| formula | system | functional | remark | result |
|---|---|---|---|---|
| α-cristobalite SiO2(101) with 4.9 single silanols per nm² | reaction O-SiMe3* + H → O-SiMe2* + CH4 (ligand's removal by a hydrogen atom; following O-H* + SiMe3(NMe2) → O-SiMe3* + HNMe2; the grafted Si is bonded to one O of the surface), 1.63 nm² cell | r²SCAN+rVV10 | not checked against measurements; a lower path may exist | activation energy with respect to the adsorbed reactant 0.84 eV; transition-state energy relative to the separated reactants 0.83 eV; Ea,rev (from adsorbed products) 1.65 eV |
| Si(100)-(2×1), with one H on each dimer atom | reaction Si-H* + SiH2I2 → Si-I* + SiH3I, 1.18 nm² cell | rev-vdW-DF2//r²SCAN+rVV10 | r2SCAN+rVV10 missed its lab check on barriers | energy barrier with respect to the adsorbed state 1.31 eV; transition-state energy relative to the separated reactants 0.93 eV |